a-InGaO (In:Ga = 2:1), In atom (with a share of the trapped electrons; neighbours O at 2.08, 2.25, 2.28, 2.28 and 2.29 Å; nearest metal In at 3.01 Å; 2.08 Å from the defect) at an O vacancy (charge 0; the missing O was bonded to 3 In and 1 Ga; nearest metals In at 2.0 Å, In at 2.1 Å, In at 2.1 Å, Ga at 2.3 Å and Ga at 4.0 Å) | r2SCAN ΔSCF (remark: not checked against measurements; a learned potential made the glass; it may ionize in a larger cell) | core-level In 3d binding-energy shift (relative to its element's mean in the defect-free film): -0.49 eV
amorphous GeS2, one Ne atom, at one cell's bottleneck, centred 2.5 Å from the nearest atom of the undisturbed glass, closest contact Ne to S 2.80 Å | transition-state theory on r2SCAN+rVV10 (remark: not checked against measurements; a learned potential made the glass; the top is approximate, as no saddle converged; uncertain by an order of magnitude or more; a real film may be far more permeable) | log10 of the permeability in mol/(m s Pa) (that cell's, dilute gas, 25 °C): -19.3 | log10 of the permeability in mol/(m s Pa) (that cell's, dilute gas, 200 °C): -17.2 | log10 of the permeability in mol/(m s Pa) (that cell's, dilute gas, 400 °C): -16.2